Simulation summary

At the r2SCAN+rVV10//rev-vdW-DF2 level, SiH4* + I* → SiH3* + HI* on NbSi2(10-12) (Si termination, precovered with 5.2 I per nm²) (1.53 nm² cell) (remark: not checked against measurements; the layer rearranges into a higher form than its reference, and a lower one may exist; an adsorbed state may be short-lived) shows an energy change of the surface reaction, each species adsorbed on its own of 0.62 eV.
According to r2SCAN+rVV10 on rescaled rev-vdW-DF2 geometries, fluorine interstitial in the subsurface region of Mo(111) (1.9 F atoms/nm², most stable site 2.15 to 4.3 Å deep) (remark: the same calculation in rev-vdW-DF2 missed its lab check on pure metals) has a F absorption energy relative to gas-phase HF − ½ H2 (negative = exothermic) of 3.72 eV and an energy relative to adsorbed F of 5.45 eV.
According to HSE06+D3(BJ)//r2SCAN+rVV10, a single V adatom on monolayer h-BN (remark: the same calculation in r2SCAN+rVV10 missed its lab check on metal adatoms) has an adatom adsorption energy E_ads (gas-phase atom as zero, negative if bound) of -0.539 eV.
According to ωB97X-D3(BJ), the product complex of the gas-phase abstraction Cu(P(CH3)3)Cp + O → Cu(P(CH2)(CH3)2)Cp + OH (triplet) has an entropy with respect to the infinitely separated reactants (298 K, 1 bar) of -90.4 J/(mol K), a bond length d_Cu–O of the additional bond between the two reacting species of 1.88 Å, an order of the additional copper-oxygen bond between the two reacting species from Mayer analysis of 0.87, a Σq_Hirshfeld (atoms of reactant 1) of 0.51 e and a net unpaired spin population on the atoms from the first reactant of 1.87.
According to r2SCAN with half a core hole, the mean spectrum of 8 random O atoms in amorphous In-Ga oxide (In:Ga = 1:1) (defect-free, quenched sample 8, 1 eV broadening, energy scale calibrated to ZnO's measured peak) (remark: not checked against measurements; a learned potential made the glass) has an absolute height of the 1st of 2 peaks in the oxygen K-edge absorption spectrum of 0.99 Mb and a X-ray absorption cross-section σ at the 2nd of 2 O K-edge peaks of 0.99 Mb.
At the PBEsol ΔSCF on r2SCAN+rVV10 geometries level, an F atom (bonded to Si of the surface) of reacted TaF5 (split into F4Ta (on Si) and F (on Si)) on clean NiSi(010) surface (indexed in Pnma with b as the shortest axis) (coverage 0.89 per nm²) (remark: not checked against measurements; the thin slab distorts; the surface is metastable, as it has a lower form; other products may be lower) shows a ΔEB(F 1s) + Φ(adsorbate-free surface), relative to the average over 5 F bonded to Ta in gaseous TaF5 of -3.23 eV.
At the PBEsol on r2SCAN geometries level, Fe on Ta's site in TaC (Fm-3m) (rich limits set by the pure elements or spontaneous vacancies, ignoring other compounds) (remark: not checked against measurements) shows a solution energy of Fe under Ta-rich conditions, relative to bulk Fe of 2.21 eV and a solution energy of Fe under C-rich conditions, relative to bulk Fe of 1.78 eV.
According to rev-vdW-DF2, SiH2Cl2 adsorbed on Si-terminated CoSi2(111) precovered with 2.7 Me-amd per nm² (1.49 nm² cell, Me-amd: N,N'-dimethylacetamidinate) (remark: this method missed its lab check on clean surfaces; the layer has a lower arrangement that the search missed; the clean surface's cell may differ in width) has an adsorption energy difference from the bare surface (positive if weaker) of -0.41 eV.